DFT results

With SevenNet-l3i5 (machine-learned potential), we obtain for hexagonal Ti2CuAg3 (space group P-6m2) (+1.5% equibiaxial strain in (11-20), other strain components zero) an E_strain of 5.345 meV atom⁻¹ and a mean in-plane stress σ∥ (positive = tensile) of 3.323 GPa. Calculations on In3AlAs4 (space group R3m) (+1.6% uniaxial strain along [11-20]) with r2SCAN+D4 yield an E_strain of 1.784 meV atom⁻¹ and a uniaxial stress σ (positive in tension) of 1.327 GPa. Calculations on trigonal GaAl2P2As (space group P3m1) (+1% [11-20] uniaxial strain) with DFT (r2SCAN) yield an E_strain of 0.847 meV atom⁻¹ and a uniaxial stress σ (positive in tension) of 1.305 GPa. Calculations on monoclinic InAl3Sb2As2 (space group Cm) ((010) biaxial strain, ε = +1.6%) with DFT (r2SCAN) yield an E_strain of 5.376 meV atom⁻¹ and a mean in-plane stress σ∥ (positive = tensile) of 1.937 GPa. With rVV10, we obtain for BiSbSeTe2 (space group P2/m) (+1.5% uniaxial strain along [010], other dimensions held) an E_strain of 1.652 meV atom⁻¹ and a uniaxial stress σ (positive in tension) of 1.053 GPa. With r2SCAN+D4, we obtain for orthorhombic PNO (space group I212121) (+1.6% [100] uniaxial strain) an E_strain of 0.993 meV atom⁻¹ and a uniaxial stress σ (positive in tension) of 1.629 GPa. With DFT (LDA), we obtain for CdHfN2 (space group R-3m) (+1.6% biaxial strain in the (0001) plane) an E_strain of 8.273 meV atom⁻¹ and a mean in-plane stress σ∥ (positive = tensile) of 7.040 GPa. With rVV10, we obtain for rhombohedral CNH6F (space group R3m) (+1.5% equibiaxial strain in (0001), other strain components zero) an E_strain of 0.772 meV atom⁻¹ and a mean in-plane stress σ∥ (positive = tensile) of 0.962 GPa. Calculations on orthorhombic Rb4I3BrF4 (space group Amm2) (+1.5% [001] uniaxial strain) with WC yield an E_strain of 1.188 meV atom⁻¹ and a uniaxial stress σ (positive in tension) of 0.877 GPa. With rVV10, we obtain for trigonal HfSSe (space group P3m1) ((0001) biaxial strain, ε = +2%) an E_strain of 8.427 meV atom⁻¹ and a mean in-plane stress σ∥ (positive = tensile) of 2.700 GPa. Calculations on cubic Mg3HgTe4 (space group P-43m) (+3% [001] uniaxial strain) with DFT-PBEsol yield an E_strain of 2.028 meV atom⁻¹ and a uniaxial stress σ (positive in tension) of 0.676 GPa. With PET-OMAD-S (machine-learned potential), we obtain for cubic KTaO3 (space group Pm-3m) (-1% [111] uniaxial strain) an E_strain of 0.955 meV atom⁻¹ and a uniaxial stress σ (positive in tension) of -2.421 GPa. Calculations on cubic PdTl2F6 (space group Fm-3m) (-1.5% [110] uniaxial strain) with DFT (r2SCAN) yield an E_strain of 0.254 meV atom⁻¹ and a uniaxial stress σ (positive in tension) of -0.321 GPa. With DFT (r2SCAN), we obtain for In3GaAs4 (space group P-4m2) (+1.5% biaxial strain in the (110) plane, other dimensions held) an E_strain of 4.791 meV atom⁻¹ and a mean in-plane stress σ∥ (positive = tensile) of 1.764 GPa. Calculations on antifluorite Mg2Si ((110) biaxial strain, ε = +3%) with DFT-PBEsol yield an E_strain of 14.47 meV atom⁻¹ and a mean in-plane stress σ∥ (positive = tensile) of 3.461 GPa. With DFT-PBEsol, we obtain for triclinic Sc3CuO6 (space group P-1) ((010) biaxial strain, ε = +3%) an E_strain of 19.25 meV atom⁻¹ and a mean in-plane stress σ∥ (positive = tensile) of 9.197 GPa.